Computed values

[DD-PBE0] Cl interstitial defect in a low-density amorphous InGaZnO4 network (5.53 g cm⁻³), site where it sits as a chloride ion in charge state -1, Cl bonded to Ga at 2.37 Å and Zn at 2.43 Å, EF at the CBM, relative to ½Cl2 (remark: a learned potential made the glass; not checked against measurements; one site in one model): E_f (q = -1) = -1.36 eV
[PBE0-D3(BJ)//ωB97X-D3(BJ)] gaseous Fe(O2CH), name: (formato)iron (remark: the quartet is spin-contaminated, so the true gap may differ much; a ground state's spin is unsure): ΔE_elec (quartet − sextet) = 0.41 eV
[r2SCAN with HSE06 band edges] ZnSe (zinc selenide), substitutional P impurity at the Zn site: lower limit of the stable charge states = -1 e
[HSE06] substitutional N at the O site in a-InGaZnO with In:Ga:Zn = 2:1:3, O site with bond lengths of 1.98, 2.02 Å (O–Zn) and 2.07, 2.23 Å (O–In) before defect formation, εF at the CBM, μ = ½E(N2) and ½E(O2) (remark: a learned potential made the glass; not checked against measurements, and a related check on crystals missed; a single hole may be bound too weakly; one site in one model): E_f (q = 0) = 5.03 eV
[r2SCAN] interstitial F at the Σ7 (321)[-111] symmetric tilt grain boundary in CsCl-type RuAl, 3.0 solute atoms per nm²: nearest-neighbor F-Al distance (shortest) = 1.91 angstrom, nearest-neighbor F-Ru distance (shortest) = 2.26 angstrom, Bader charge on the fluorine solute = -0.95 e, GB expansion along the plane normal, referenced to the clean GB = 0.30 angstrom
[B2GP-PLYP-D3(BJ)//ωB97X-D3(BJ)] gas-phase dissociative electron attachment e⁻ + SiH2(NMe3) → SiH(NMe3) + H⁻ (remark: not checked against measurements): thermochemical threshold Eth(0 K) = 2.73 eV
[rev-vdW-DF2//r2SCAN+rVV10] amorphous Al2O3 film surface with an areal OH density of 7.2/nm², reaction MoCp2H2 → MoH(C5H5)2* + H* (MoCp2H2 = bis(cyclopentadienyl)dihydridomolybdenum), 1.11 nm² of surface per supercell (remark: not checked against measurements; one patch of a glass that a learned potential made; the slab has a lower form): final-state energy with products adsorbed, relative to reactants at infinite separation = 0.84 eV
[HSE06-D3(BJ)//r2SCAN+rVV10] a-Si3N4 slab terminated by NH2 (4.3 nm⁻²) and NH (4.3 nm⁻²), bis(cyclopentadienyl)ruthenium adsorbed on a full inhibitor layer of acetic acid (bound by AcOH + NH2* → C2H3O2* + NH3; 4.3 per nm²), 1.16 nm² of surface per supercell (remark: not checked against measurements; one patch of a glass that a learned potential made; the slab has a lower form): E_ads of the molecule (negative = bound) = -0.81 eV
[PBE0-D3(BJ)//ωB97X-D3(BJ)] gas-phase reaction e + Nb(SH)4 → Nb(SH)3⁻ + SH (dissociative attachment, rearranged anion) (remark: not checked against measurements): thermochemical threshold Eth(0 K) = 0.47 eV
[HSE06] β-Ga2O3, substitutional Fe impurity at the Ga site, charge 0, spin 5/2, on the Ga site with 6 O at a mean 2.00 Å, about Cs symmetry, nucleus: O with 2 Ga at 1.83 to 1.95 Å and 1 Fe at 1.96 Å, 1.96 Å from the atom with the most spin, mean of 2 alike: ¹⁷O HFC principal value Aii (lowest in magnitude) = -9.45 MHz, ¹⁷O HFC principal value Aii (second largest in magnitude) = -12.1 MHz, largest-magnitude principal value of the ¹⁷O hyperfine tensor = -18.4 MHz, core-polarization contribution to the ¹⁷O isotropic hyperfine coupling constant = 3.57 MHz
[RPBE//rev-vdW-DF2] reaction Ru(Me-amd)2* → Ru(CH3NC(CH3)NCH2)(Me-amd)* + H* on Ru/Si-terminated CsCl-type RuSi(110), Me-amd: N,N'-dimethylacetamidinate (remark: the barrier may be far too high, as the path may not begin at the reactant's lowest pose): activation energy from the adsorbed reactant = 1.27 eV
[r2SCAN] diffusion of the pair of substitutional S and a vacancy on Rh sites along the Σ3 (111)[1-10] symmetric tilt grain boundary in CsCl-type RhAl (remark: not checked against measurements; a path might leave an antisite behind): [1-10] migration barrier = 1.82 eV, [11-2] migration barrier = 1.82 eV, lowest-direction migration energy relative to bulk = -1.66 eV, migration barrier in the easiest direction minus the bulk's, plus the segregation energy = -3.73 eV
[r2SCAN with spin–orbit coupling] NbNiGe (niobium nickel germanide) (Pnma, no. 62), r²SCAN geometry, b < a < c setting: resistivity–mean free path product for transport along a, constant-λ approximation = 13.6 ×10⁻¹⁶ Ω m², ρ₀λ product along b (constant mean free path approximation) = 29.7 ×10⁻¹⁶ Ω m², resistivity–mean free path product for transport along c, constant-λ approximation = 21.3 ×10⁻¹⁶ Ω m², ratio λ/⟨σ⟩ of mean free path to direction-averaged conductivity (constant λ) = 19.5 ×10⁻¹⁶ Ω m²
[r2SCAN-D4//ωB97X-D3(BJ)] gaseous Al(PH3), name: (phosphine)aluminium (remark: not checked against measurements): IP_vert = 5.83 eV, ionization energy (adiabatic) = 5.67 eV, vertical electron affinity (VEA) = 0.48 eV, adiabatic electron affinity (AEA) = 0.68 eV, anion vertical detachment energy = 0.77 eV
[r2SCAN+rVV10] m-HfO2(-111), clean surface, ligand transfer O* + TiF4 → O-TiF3* + F*, which hands F to a top Hf atom (originally bonded to 6 O), periodic surface cell, 1.31 nm² in area (remark: not checked against measurements): reactant adsorption energy before reaction (negative means binding) = -3.11 eV, reaction energy ΔEr from the isolated reactants to the product = -2.88 eV, energy change of reaction from isolated reactants to product, best site found = -3.01 eV
[HSE06] a Si dangling bond (backed by two Si and one O) with P in place of the Si near the interface of Al2O3 on Si(001), 0.6 Å into the Si from interface 2, the lower (001) face of Si against Al2O3 (remark: one site in one model; this method missed its lab check): (0/-1) charge transition level above the Si VBM = 0.06 eV, (-1/-2) charge transition level above the Si VBM = 0.90 eV
[r2SCAN+rVV10] hydroxylated m-ZrO2(-111) with 4.5 bridging OH/nm², reaction O-H* + RuCp2 → O-Ru(C5H5)* + CpH (RuCp2 = bis(cyclopentadienyl)ruthenium), 1.33 nm² of surface per supercell: ZPE contribution to the energy of the transition state measured from the separated reactants = -0.03 eV
[PBE0-D3(BJ)//ωB97X-D3(BJ)] gaseous SeMe(iPr), name: isopropyl(methyl)selenium (remark: not checked against measurements): ionization energy (adiabatic) = 7.92 eV
[r2SCAN+rVV10//rev-vdW-DF2] H loss from cyclo[C(CH2CH3)CH2CH2CH2CH]* to the surface, giving cyclo[C(CH2CH3)CH2CH2CHCH]* + H*, on Ru(0001) (remark: the same calculation in rev-vdW-DF2 missed its lab check): activation energy from the adsorbed reactant = 0.23 eV, transition-state energy referenced to the vapour-phase reactant = -1.72 eV
[transition-state theory on HSE06-D3(BJ)//r2SCAN+rVV10 (no better than guessing on published processes)] bare Si(100), with buckled dimers (p(2×2)) versus amorphous Si2N2O with 1.7 NH2, 3.4 OH and 3.4 NH per nm², initial uptake of methylsilane with no inhibitor, precursor partial pressure 10 Pa (remark: r2SCAN+rVV10 missed its lab check on sticking probabilities; first steps on ideal surfaces, not a film's selectivity; one patch of a glass that a learned potential made; the slab has a lower form; this approach missed its lab check on selectivity; uptake on bare Si may be too low): log10 S at 400 °C (S being the uptake rate on bare Si divided by that on Si2N2O) = 9.5, log10 S at 500 °C (S being the uptake rate on bare Si divided by that on Si2N2O) = 8.2
[PBEsol] polar orthorhombic (Pca21) HfO2 with Y on 6.25% of the cation sites and Ta on 6.25% of the cation sites, stress-free, one quasi-random Hf28Y2Ta2O64 cell, lowest unconstrained path found for polarization reversal in 32 formula units (remark: not checked against measurements): polarization switching barrier = 56.4 meV per formula unit
[rev-vdW-DF2] OC(O)CC(O)CF2O adsorbed on Cu(111) (remark: this method missed its lab check): formation energy (gas-phase reference states: H2O, CH4, HF, H2) = 8.67 eV
[HSE06] Si2N2O (Cmc2_1, no. 36), N vacancy, charge 0, spin 1/2, about C1 symmetry, nucleus: Si with 1 O at 1.62 Å and 2 N at 1.72 to 1.74 Å, with the most spin (remark: a lower, rearranged state exists; the state is in doubt; the isotropic part lacks core polarization): ²⁹Si principal hyperfine coupling constant (smallest in magnitude) = -628 MHz, intermediate-magnitude principal value of the ²⁹Si hyperfine tensor = -630 MHz, ²⁹Si principal hyperfine coupling constant of largest magnitude = -763 MHz
[r2SCAN-D4/SMD//B3LYP-D4] cleavage of the Si-N bond in Si(NHSiH3)2(OH)-NHSiH3 (Si3N4 cluster model) by aqueous HF in the presence of acetic acid, associative reaction path, 1 M etchant as a preformed complex, 3 added explicit waters (remark: this method missed its lab check): G_rel of the reactant complex (RC) at 25 °C, with the infinitely separated reactants set to zero = 16.6 kJ mol⁻¹, Gibbs energy of activation Δ‡G for TS1 measured from the isolated reactants (formation of the Si-F bond, 25 °C) = 32.9 kJ mol⁻¹, ΔG of the adduct intermediate with respect to the separate reactants at 25 °C = -12.3 kJ mol⁻¹, ΔG_TS2 relative to the free reactants (Si-N breaking, T = 25 °C) = -9.8 kJ mol⁻¹, G_rel of the product complex (25 °C, reference: infinitely separated reactants) = -35.6 kJ mol⁻¹
[r2SCAN+rVV10//rev-vdW-DF2] CH3CH(OH)CH2NCH2* on the Ni-terminated δ-Ni2Si(100) surface (axes b < a < c) (remark: the same calculation in rev-vdW-DF2 missed its lab check on binding energies): harmonic free energy of adsorption at 10 Pa and 200 °C = -0.77 eV, harmonic free energy of adsorption at 10 Pa and 300 °C = -0.49 eV, harmonic free energy of adsorption at 10 Pa and 400 °C = -0.21 eV
[PBEsol on r2SCAN geometries] CoSi2 (cobalt silicide) (Fm-3m, no. 225), Pt dissolved, rich conditions defined by equilibrium with the elemental solids or by vacancy formation energies falling to zero, other intermetallic or compound phases disregarded (remark: the same calculation in r2SCAN missed its lab check; this route is in doubt): Co-rich equilibrium activation enthalpy of diffusion via V_Si, with its most stable site as the zero of energy = 3.53 eV, equilibrium activation energy for diffusion by the Si vacancy mechanism, relative to its most stable site (Si-rich limit) = 6.25 eV
[r2SCAN on r2SCAN+rVV10 geometries] SiO2 (amorphous, ordinary density, from bond switching), one Ne atom, at the bottleneck of one simulation cell, within a ring of 7 Si and 7 O, centered 2.23 Å from the nearest atom of the unperturbed glass, shortest contact Ne···O 2.44 Å (remark: the same calculation in r2SCAN+rVV10 missed its lab check on average over such films; the glass is a bond-switching model): ETS − E_gas for permeation (TS: highest point of the easiest path through the glass, gas: free-gas reference state) = 0.37 eV, migration energy Em (deepest site to the peak of the lowest-barrier path across the glass) = 0.43 eV
[HSE06 ΔSCF on r2SCAN+rVV10 geometries] bare, unpassivated (10-10) AlN, surface N atom (bonded to 2 Al, and to Mo of the adsorbate; 0.2 Å above the adsorbate-free surface's top heavy atom) beside reacted MoO2Cl2 (split into ClMoO2 (on Al and N) and Cl (on Al)), θ = 1.08 nm⁻² (remark: its lab check passed, but had no case like this; other products may be lower): N 1s XPS binding energy referred to the vacuum level of the surface before adsorption and calibrated to a single measured peak = 401.52 eV, ΔEB(N 1s) relative to the substrate line = 0.39 eV
[HSE06-D3(BJ)//r2SCAN+rVV10] (111)-oriented silicon in which every top surface atom carries one H atom, etch step (*Si)3Si• + SF4(g) → (*Si)3SiF + SF3(g) (the dangling bond taking F from SF4), simulation box with 1.15 nm² in-plane area (remark: its k-points omit Γ, so the gap may be too wide): calculated electronic gap of the starting thin slab model, counting surface states = 1.49 eV, slab HOMO energy vs. vacuum before the reaction step = -5.30 eV, lowest unoccupied orbital energy of the initial slab on the absolute vacuum scale = -3.80 eV, calculated energy gap Eg of the thin slab with its surface states at the transition state = 1.10 eV
[a collision-limit estimate on r2SCAN-D4//PBE0-D3(BJ)] gas-phase reaction SnCpCl3 → SnCl3 + Cp (remark: not checked against measurements): upper limit of log10 k∞ (k∞ in s⁻¹) at 200 °C = -1.8, upper limit of log10 k∞ (k∞ in s⁻¹) at 300 °C = 2.0, upper limit of log10 k∞ (k∞ in s⁻¹) at 400 °C = 4.6
[harmonic transition-state theory on optB88-vdW//rev-vdW-DF2] the reaction SiI3OH* → SiI2OH* + I* on Si-terminated tetragonal WSi2(112) (remark: the same calculation in rev-vdW-DF2 missed its lab check on barriers): decadic logarithm of the forward rate coefficient in s⁻¹ at 200 °C = 11.1, decadic logarithm of the forward rate coefficient in s⁻¹ at 300 °C = 11.4, decadic logarithm of the forward rate coefficient in s⁻¹ at 400 °C = 11.7, log10 of the backward rate constant in site⁻¹ s⁻¹ at 300 °C and unit coverages = -2.5, log10 of the reactive sticking probability at 300 °C = -0.1
[r2SCAN] added hydrogen atom in amorphous Cu50Zr50, most stable site in one supercell, with Zr atoms at 2.03, 2.06, 2.08 and 2.09 Å (remark: a learned potential made the glass): Bader charge QB of hydrogen = -0.78 e, approximate partial molar volume of hydrogen (per atom) = 1.6 Å³, change in the cell's magnetic moment on adding H = -0.14 μB, maximum host-atom displacement (Zr atom) = 0.06 angstrom